| Crystal | Symmetry | System | Functional | Result |
|---|---|---|---|---|
| SSc₂Si | #63 | - | r²SCAN | ρ(300 K) for 8 nm × 8 nm wire (r2SCAN, SOC-corrected where applicable) 42.3 uOhm cm; τ_Drude (300 K, r2SCAN, SOC-corrected where applicable) 13.7 fs; r2SCAN Ziman electron-phonon resistivity at 77 K, SOC-corrected where applicable 4.08 uOhm cm; r2SCAN plasma frequency 3.03 eV; r2SCAN phonon-limited temperature coefficient of resistivity α at 300 K with any correction for spin-orbit coupling 0.390 % per K; r2SCAN electrical resistivity anisotropy ratio (max/min, including any SOC correction) 1.75 |
| MgCu2 | Fd-3m | spin-orbit: if heavy | r²SCAN | ρ(300 K) for 8 nm × 8 nm wire (r2SCAN, SOC-corrected where applicable) 14.8 uOhm cm |
| Y3As2Se | Immm | spin-orbit: if heavy | r²SCAN | ρ(300 K) for 8 nm × 8 nm wire (r2SCAN, SOC-corrected where applicable) 32.9 uOhm cm |
| Ca₂MgPd₃ | #166 | spin-orbit: if heavy | r²SCAN | ρ(300 K) for 8 nm × 8 nm wire (r2SCAN, SOC-corrected where applicable) 21.2 uOhm cm |
| B₄RuTc | #59 | spin-orbit: if heavy | r²SCAN | ρ(300 K) for 8 nm × 8 nm wire (r2SCAN, SOC-corrected where applicable) 11.2 uOhm cm |
| N₃Sc₄ | #65 | spin-orbit: if heavy | r²SCAN | ρ(300 K) for 8 nm × 8 nm wire (r2SCAN, SOC-corrected where applicable) 32.1 uOhm cm |
| B₈O₃Sc₇ | #187 | - | r²SCAN | ρ(300 K) for 8 nm × 8 nm wire (r2SCAN, SOC-corrected where applicable) 37.8 uOhm cm; τ_Drude (300 K, r2SCAN, SOC-corrected where applicable) 21.7 fs; r2SCAN Ziman electron-phonon resistivity at 77 K, SOC-corrected where applicable 0.70 uOhm cm; r²SCAN intraband plasma frequency with spin-orbit coupling correction, if any 3.07 eV; phonon-limited temperature coefficient of resistivity α (300 K) 0.518 % per K; r2SCAN electrical resistivity anisotropy ratio (max/min, including any SOC correction) 3.28 |
| In₄Rh₃Ru | #229 | spin-orbit: if heavy | r²SCAN | ρ(300 K) for 8 nm × 8 nm wire (r2SCAN, SOC-corrected where applicable) 44.9 uOhm cm |
| Nb₅S₄Se | #187 | spin-orbit: if heavy | r²SCAN | ρ(300 K) for 8 nm × 8 nm wire (r2SCAN, SOC-corrected where applicable) 29.4 uOhm cm |
| MgN₄ScZr₂ | #123 | spin-orbit: if heavy | r²SCAN | ρ(300 K) for 8 nm × 8 nm wire (r2SCAN, SOC-corrected where applicable) 28.0 uOhm cm |
| CuYZn₁₂ | #226 | spin-orbit: if heavy | r²SCAN | ρ(300 K) for 8 nm × 8 nm wire (r2SCAN, SOC-corrected where applicable) 59.5 uOhm cm |
| Ti4Ag9C3 | R-3m | spin-orbit: if heavy | r²SCAN | ρ(300 K) for 8 nm × 8 nm wire (r2SCAN, SOC-corrected where applicable) 16.5 uOhm cm |